Calculated properties

Na3RuF7 (space group Cm) was studied in DFT-PBEsol, where its net spin moment equals 0.18 μ_B/atom.